NbPd₂, (010) slab, ≈10-Å-thick layer by HSE06 hybrid DFT -> work function 4.26 eV